With r2SCAN+rVV10, we obtain for TaCl5 adsorbed on freestanding monolayer h-BN (molecularly adsorbed at 0.74 per nm²) a closest nonbonded contact between adsorbate Ta and surface N of 3.75 Å and a maximum adsorption-induced Ta–Cl bond length change of 0.038 Å.